Task: estimate the r2SCAN+rVV10 result for ilmenite TiSnO3.
Answer: density 4.69 g/cc, energy above the lowest-energy combination of other phases 27 meV atom⁻¹ and E_coh 5.97 eV/atom

Task: estimate the r2SCAN result for Ba2Ac5As3S4 in I4/mmm.
Answer: density 6.58 g/cc, E_coh 5.13 eV/atom and DOS at the Fermi level 0.265 per eV per atom

Q: What does r2SCAN give for Li2CuPO4 in Pmn21?
A: The density is 3.56 g/cc, the energy above the lowest-energy combination of other phases is 55 meV atom⁻¹ and the E_coh is 4.85 eV/atom.

Task: estimate the r2SCAN result for Ag5Fe4Ga3Se12 in P1.
Answer: density 5.47 g/cc, energy above the lowest-energy combination of other phases 34 meV atom⁻¹ and E_coh 3.41 eV/atom

Task: estimate the r2SCAN result for Pb8Zr7TcO23F in P1.
Answer: density 7.99 g/cc and E_coh 5.91 eV/atom

Q: What does r2SCAN+U give for Co3Mn4O14 in Cc?
A: The density is 4.34 g/cc and the energy above the lowest-energy combination of other phases is 121 meV atom⁻¹.

Task: estimate the r2SCAN result for Gd16ScAl15O47 in P1.
Answer: density 7.36 g/cc, energy above the lowest-energy combination of other phases 26 meV atom⁻¹ and E_coh 6.78 eV/atom

Q: What does r2SCAN give for Ta5NbIr4Pt2Al4Sb2 in Amm2?
A: The density is 13.47 g/cc, the energy above the lowest-energy combination of other phases is 248 meV atom⁻¹, the E_coh is 6.35 eV/atom and the DOS at the Fermi level is 0.32 per eV per atom.

Task: estimate the r2SCAN result for Sr23HgSi8O40 in P4.
Answer: density 4.96 g/cc, energy above the lowest-energy combination of other phases 19 meV atom⁻¹ and E_coh 5.82 eV/atom

Task: estimate the r2SCAN+U result for V2WO6 in P4_2/mnm.
Answer: density 6.61 g/cc and energy above the lowest-energy combination of other phases -35 meV atom⁻¹
When it is measured, the density is 6560 kg/m³.

Task: estimate the r2SCAN result for InZr2N2 in P4/nmm.
Answer: density 6.80 g/cc, E_coh 6.12 eV/atom and DOS at the Fermi level 0.265 per eV per atom

Task: estimate the r2SCAN result for Pt2GaGe in P2_1/c.
Answer: density 13.72 g/cc, energy above the lowest-energy combination of other phases -23 meV atom⁻¹, E_coh 5.14 eV/atom and DOS at the Fermi level 0.22 per eV per atom

Task: estimate the r2SCAN+U+rVV10 result for Ag15Co15In2Sb2O38 in P3.
Answer: density 7.26 g/cc and energy above the lowest-energy combination of other phases 59 meV atom⁻¹

Q: What does r2SCAN give for GaVO4 in C222_1?
A: The density is 2.80 g/cc, the energy above the lowest-energy combination of other phases is 36 meV atom⁻¹ and the E_coh is 5.44 eV/atom.

Task: estimate the PBEsol result for Li2IrGe in F-43m.
Answer: density 9.04 g/cc, energy above the lowest-energy combination of other phases 27 meV atom⁻¹ and DOS at the Fermi level 0.34 per eV per atom

Q: What does r2SCAN give for Pd2Ir3Te9 in Cmcm?
A: The density is 9.32 g/cc, the energy above the lowest-energy combination of other phases is 126 meV atom⁻¹, the E_coh is 3.79 eV/atom and the DOS at the Fermi level is 0.52 per eV per atom.

Task: estimate the r2SCAN+D4 result for Y3SiTe6 in C2/m.
Answer: density 4.99 g/cc and energy above the lowest-energy combination of other phases 133 meV atom⁻¹

Q: What does r2SCAN+rVV10 give for BiO in C2/m?
A: The density is 8.15 g/cc, the E_coh is 3.52 eV/atom and the DOS at the Fermi level is 0.041 per eV per atom.

Task: estimate the r2SCAN result for Gd2Si2O7 in C2/m.
Answer: density 5.41 g/cc, energy above the lowest-energy combination of other phases 9 meV atom⁻¹ and E_coh 6.82 eV/atom
In the lab, Gd2Si2O7 (phase not stated) shows a density of 5.34 g/cm³.

Task: estimate the r2SCAN+rVV10 result for SrNb2Se4 in P2_12_12_1.
Answer: density 5.88 g/cc, energy above the lowest-energy combination of other phases 23 meV atom⁻¹ and E_coh 5.16 eV/atom

Q: What does r2SCAN give for ScNb3Mo2N6 in P-6?
A: The density is 7.83 g/cc, the energy above the lowest-energy combination of other phases is 62 meV atom⁻¹, the E_coh is 6.47 eV/atom and the DOS at the Fermi level is 0.03 per eV per atom.

Q: What does r2SCAN+rVV10 give for BaLaSbO in P4/nmm?
A: The density is 5.99 g/cc, the energy above the lowest-energy combination of other phases is 69 meV atom⁻¹ and the E_coh is 5.33 eV/atom.

Task: estimate the r2SCAN result for TaV2O6 in P4_2/mnm.
Answer: density 6.64 g/cc, energy above the lowest-energy combination of other phases 8 meV atom⁻¹, E_coh 6.65 eV/atom and DOS at the Fermi level 0.33 per eV per atom

Q: What does r2SCAN give for CsGaSe2 in C2/c?
A: The density is 4.28 g/cc, the energy above the lowest-energy combination of other phases is 13 meV atom⁻¹ and the E_coh is 3.31 eV/atom.

Task: estimate the r2SCAN result for NaAgAu2Ti2O6 in C2.
Answer: density 7.70 g/cc, energy above the lowest-energy combination of other phases 7 meV atom⁻¹ and E_coh 5.08 eV/atom

Q: What does r2SCAN give for Ga2SbAsSe2 in Pbam?
A: The density is 5.00 g/cc and the E_coh is 3.18 eV/atom.

Task: estimate the r2SCAN+D4 result for Li2Bi2GaO5(OH)5 in P1.
Answer: density 5.50 g/cc and energy above the lowest-energy combination of other phases 39 meV atom⁻¹

Q: What does r2SCAN give for TlAg2Se2 in I4/mmm?
A: The density is 7.83 g/cc, the energy above the lowest-energy combination of other phases is 43 meV atom⁻¹ and the DOS at the Fermi level is 0.67 per eV per atom.

Task: estimate the r2SCAN+U+rVV10 result for NaFeO2 in Pmmn.
Answer: density 4.40 g/cc
In the lab, NaFeO2 (phase not stated) shows a density of 4.05 g/cm³.

Task: estimate the r2SCAN result for Cs2TeO3 in P-3 (non-spin-polarized).
Answer: density 4.58 g/cc and E_coh 3.64 eV/atom

Task: estimate the r2SCAN+rVV10 result for CsPd2Sb in Pmmn.
Answer: density 6.74 g/cc, energy above the lowest-energy combination of other phases 1 meV atom⁻¹, E_coh 3.58 eV/atom and DOS at the Fermi level 0.49 per eV per atom

Task: estimate the r2SCAN result for FeTi2N3 in P21/m.
Answer: density 5.65 g/cc, energy above the lowest-energy combination of other phases 56 meV atom⁻¹, E_coh 6.04 eV/atom and DOS at the Fermi level 0.27 per eV per atom